Calculated properties

- B$_2$FeO$_4$ [C2/c, #15], neutral antisite boron on the iron sublattice, 28-atom simulation cell, with respect to the elemental phases: r²SCAN (remark: not the ground state; doubtful: two programs disagree under PBEsol) defect formation energy 3.3 eV
- AuSiY [P-6m2, #187], neutral silicon monovacancy, 36-atom simulation cell, with respect to the elemental phases: GGA-PBEsol (remark: doubtful: it relaxed to a cell whose proportions differ from the given one's by over 8%) defect formation energy 2.0 eV
- AsGaHf$_4$N$_2$ [P-6m2, #187], neutral hafnium self-interstitial, 32-atom simulation cell, with respect to the elemental phases: HSE06 (remark: doubtful: it includes the strain energy of another functional's geometry) defect formation energy 2.5 eV
- Pb3CdSSe3 [P1], neutral Cd-on-Pb antisite (site 1 of 3), 32-atom cell, from the pure elements: GGA-PBEsol defect formation energy 0.2 eV
- Co$_3$RhSb$_{12}$ [R-3, #148], neutral antisite antimony on the cobalt sublattice, 32-atom simulation cell, with respect to the elemental phases: GGA-PBEsol (remark: doubtful) defect formation energy 4.1 eV
- Al$_2$RhRu$_3$Ti$_2$ [Pmm2, #25], neutral antisite titanium on the ruthenium sublattice (next to 2 Al and 6 Ti), 32-atom simulation cell, with respect to the elemental phases: r²SCAN+rVV10 defect formation energy 1.8 eV
- ordered In$_{0.6}$Ga$_{0.4}$Sb [Cm, #8], neutral gallium self-interstitial, 30-atom simulation cell, with respect to the elemental phases: SOGGA (remark: doubtful: it includes the strain energy of another functional's geometry) defect formation energy 1.0 eV
- Ba$_2$CuIrO$_6$ [I4/m, #87], neutral interstitial hydrogen atom, 30-atom simulation cell, with respect to the elemental phases: GGA-PBEsol (remark: not the ground state) defect formation energy -1.0 eV
- AlPt$_5$Sn [P4/mmm, #123], neutral platinum monovacancy (11-fold site), 28-atom simulation cell, with respect to the elemental phases: HSE06 (remark: doubtful: it includes the strain energy of another functional's geometry) defect formation energy 1.6 eV
- BeAs2 [P21/c], neutral As interstitial, 48-atom cell, As-rich: PET-OMat-S (machine-learned potential) defect formation energy 2.3 eV
- AsFeTa [Pnma, #62], neutral tantalum monovacancy, 24-atom simulation cell, with respect to the elemental phases: MS1 (remark: doubtful: it includes the strain energy of another functional's geometry) defect formation energy 1.4 eV
- BInIr$_3$ [Pm-3m, #221], neutral indium monovacancy, 40-atom simulation cell, with respect to the elemental phases: LDA (remark: doubtful: it includes the strain energy of another functional's geometry) defect formation energy 3.2 eV
- Sr2Ir3Rh [R-3m], neutral Ir vacancy, 24-atom cell, from the pure elements: LDA (remark: doubtful: it includes the strain energy of another functional's geometry) defect formation energy 1.4 eV
- AsB$_7$P$_4$Sb$_2$ [Cm, #8], neutral boron monovacancy (site 7 of 7), 42-atom simulation cell, with respect to the elemental phases: GGA-PBEsol defect formation energy 1.7 eV
- Mo$_2$S$_8$SnW [P-6m2, #187], neutral sulfur monovacancy (site 3 of 4), 48-atom simulation cell, with respect to the elemental phases: HSE06+D3(BJ) (remark: doubtful: it includes the strain energy of another functional's geometry) defect formation energy 4.2 eV
- RbSnCl3 [R-3], neutral Rb vacancy, 30-atom cell, from the pure elements: MACE-MPA-0+D3(BJ) (machine-learned potential) defect formation energy 3.4 eV
- C$_3$Si$_2$Ti [Cm, #8], neutral carbon self-interstitial, 48-atom simulation cell, with respect to the elemental phases: HSE06 defect formation energy 1.8 eV
- ordered In$_{0.375}$Al$_{0.625}$P$_{0.125}$As$_{0.875}$ [Pm, #6], neutral arsenic monovacancy (site 2 of 7), 32-atom simulation cell, with respect to the elemental phases: MACE-MPA-0 (machine-learned potential) defect formation energy 2.7 eV
- ordered Ba$_{0.5}$Sr$_{0.5}$ZnSi$_{0.5}$Sn$_{0.5}$ [P3m1, #156], neutral antisite zinc on the tin sublattice, 24-atom simulation cell, with respect to the elemental phases: r²SCAN+SOC (remark: doubtful: it includes the strain energy of another functional's geometry) defect formation energy 1.4 eV
- Cs$_2$F$_7$Pa [C2/c, #15], neutral fluorine monovacancy (site 1 of 4), 40-atom simulation cell, with respect to the elemental phases: GGA-PBEsol defect formation energy 4.2 eV
- FeGe$_3$ [P-1, #2], neutral germanium monovacancy (site 3 of 3), Fe-rich case, periodic cell with 32 atoms: HSE06 (remark: doubtful: it includes the strain energy of another functional's geometry) defect formation energy 2.1 eV
- FeNi$_2$Pt$_3$ [Cmmm, #65], neutral antisite nickel on the platinum sublattice (next to 2 Fe, 6 Ni and 4 Pt), 36-atom simulation cell, with respect to the elemental phases: PET-OMat-S (machine-learned potential) defect formation energy 0.3 eV
- As$_2$Ga$_2$In$_5$P$_5$ [Cm, #8], neutral antisite gallium on the indium sublattice (site 3 of 5), 42-atom simulation cell, with respect to the elemental phases: GGA-PBEsol (remark: doubtful: it relaxed to a cell whose proportions differ from the given one's by over 8%) defect formation energy -0.3 eV
- N$_5$NbZr$_4$ [R-3m, #166], neutral antisite niobium on the zirconium sublattice (site 1 of 2), 30-atom simulation cell, with respect to the elemental phases: HSE06 (remark: doubtful: it includes the strain energy of another functional's geometry) defect formation energy 1.3 eV